First-principles data

At the r2SCAN+rVV10 level, PaS3Tl (Fd-3m) shows a formation energy per atom of -1.29 eV per atom.
According to r2SCAN, Ge3Li2Zn (P3m1) has a formation energy per atom of -0.22 eV per atom.
According to PBE, CrMgN2 (I-42d) has a formation energy per atom of -0.60 eV per atom.
At the r2SCAN+U level, BaNaO4V (P3m1) shows a formation energy per atom of -2.76 eV per atom.
At the r2SCAN level, F6KTl2Y (Fm-3m) shows a formation energy per atom of -3.07 eV per atom.
According to PBE, CdF6Fe2 (C2/m) has a formation energy per atom of -2.00 eV per atom.
According to r2SCAN, K2ZnO2 (Ibam) has a formation energy per atom of -1.48 eV per atom.
At the HSE06 level, ClF3Th (Cmcm) shows a formation energy per atom of -3.75 eV per atom.
At the r2SCAN level, Pt2RhO6 (Pnnm) shows a formation energy per atom of -0.72 eV per atom.
At the r2SCAN level, CaN2Zn2 (P-3m1) shows a formation energy per atom of -0.55 eV per atom.
At the r2SCAN+U level, Ba2MnPtO6 (P-6m2) shows a formation energy per atom of -2.16 eV per atom.
At the r2SCAN+rVV10 level, C3MnS (Pmm2) shows a formation energy per atom of -0.37 eV per atom.